DFT results

With r2SCAN+rVV10, we obtain for Ca3 Ge2 Li2 Te6 in No. 166 a theoretical density of 4.74 g/cc and a cohesive energy per atom of 3.66 eV per atom.

Calculations on Ba3 Ir4 Pb4 in No. 217 with DFT (PBEsol) yield a net magnetization of 0.0 μ_B/atom.

With r2SCAN meta-GGA, we obtain for Ba1 Si2 Zn2 in No. 139 a formation energy of -0.4 eV per atom.

With r2SCAN meta-GGA, we obtain for OsOCl2 in Immm a mean atomic volume of 19 Å3/atom.